Simulation summary

According to HSE06 at r2SCAN's lattice, C on Si's site next to interstitial O in α-quartz SiO2 (P3221) (charge +1, C1 symmetry, local vibrational mode: the highest of 2) (remark: its lab check passed, but had no case like this) has a harmonic vibrational wavenumber of 1573 1/cm.
At the r2SCAN+rVV10 level, the band of the umbrella of CH3 bonded to Si (one mode per cell) at the reacting site after the step SiH3CH3(g) → SiH2CH3* + H* (at the two atoms of one dimer (bare Si and bare Ge)) on clean 2×1-reconstructed Si(001) surface (2.4 nm² cell) (remark: the product may have lower forms) shows an ω_harm of 1264 1/cm and a harmonic freq. (deuterated, H → D) of 993 1/cm.
According to PBEsol at r2SCAN's lattice, the N–Si complex (N_i–Si_Hf) in monoclinic HfO2 (charge +2, C1 symmetry, local vibrational mode: the 3rd highest of 4, mainly a stretch of O-Si) (remark: its lab check passed, but had no case like this) has a harmonic vibrational wavenumber of 935 1/cm.
At the r2SCAN+rVV10 level, the band of the antisymmetric Si-N stretch of NH bonded to two Si (one mode per cell) at the reacting site after the step N-H* + SiMe3(NMe2) → N-SiMe2(NMe2)* + CH4 on β-Si3N4(0001) with NH2 and NH coverages of 6.0 and 6.0 nm⁻² (1.5 nm² cell) (remark: such values missed their lab check in r2SCAN+rVV10; the product may have lower forms) shows an ω_harm of 987 1/cm.